First-principles data

Compound  Space group  Theory  Specific heat at constant volume at 298 K [J g⁻¹ K⁻¹]
RbH2Cl3  C2/c  r²SCAN  0.580
Y2Cl3  C2/m  r2SCAN+rVV10  0.413
cubic FrCaH3 (francium calcium hydride)  #221  r²SCAN  0.303
monoclinic K2Zn2Si8O19  #5  r²SCAN  0.680